- epsilon-In2S3, Ni_In center, 1 in 12: r2SCAN meta-GGA energy of substitution 1.97 eV
- Pb3SnSSe3 (space group #25), As_Se center (site 2 of 3), 1 in 12: r2SCAN+rVV10 (remark: doubtful: the cells may differ in a second way, such as a distortion that only some of them made, so their differences needn't come from the stated change) energy of substitution 1.16 eV
- D03 Fe3Ga, Bi_Ga center, 1 in 8: GGA-PBEsol energy of substitution 2.40 eV
- MgCdZn6S8 (space group #111), Hg_Zn center (site 1 of 3), 1 in 12: MACE-MPA-0+D3(BJ) (machine-learned potential) energy of substitution 1.38 eV
- orthorhombic Cu2GeSe3, Li_Ge center, 1 in 5: PET-OMat-S (machine-learned potential) energy of substitution -0.90 eV
- MgHg3Se2Te2 (space group #25), Sb_Se center (next to 4 Hg), 1 in 8: GGA-PBEsol energy of substitution 1.09 eV
- Sn5Ge5Si2 (space group P3m1), Pb substituting for Ge (site 1 of 5), 1 in 15: r2SCAN meta-GGA energy of substitution 0.62 eV
- ZrRhAu (space group #107), Cu_Rh center, 1 in 9: SevenNet-0 (machine-learned potential) energy of substitution 0.83 eV
- Pt2Al3 (space group #164), vanadium-on-Al substitution (11-fold site), 1 in 27: GGA-PBEsol energy of substitution 1.85 eV
- LaAuS2 (space group #7), Te_S center (next to 2 Au), 1 in 16: HSE06 hybrid DFT energy of substitution 0.78 eV
- Pd4Ni4Ge5Si3 (space group #6), Cu_Ni center (next to 5 Ge, 3 Ni, 1 Pd and 1 Si), 1 in 8: HSE06 hybrid DFT energy of substitution 1.18 eV
- YTa2N4 (space group Cmcm), As substituting for N (next to 3 Ta and 2 Y), 1 in 24: HSE06 hybrid DFT energy of substitution 4.91 eV
- SrLa5Au6 (space group C2/m), Ag substituting for Au (next to 6 Au, 6 La and 2 Sr), 1 in 18: WC (remark: doubtful: it includes the strain energy of another functional's geometry) energy of substitution 0.99 eV
- La8RuIrPt2 (space group #10), Au_Pt center, 1 in 8: GGA-PBEsol energy of substitution 1.04 eV
- cubic spinel Ge3N4, Ti_Ge center (6-fold site), 1 in 24: r2SCAN meta-GGA energy of substitution -3.00 eV
- CaCuSn (space group Pnma), Pb substituting for Sn, 1 in 8: MACE-MPA-0 (machine-learned potential) energy of substitution 0.48 eV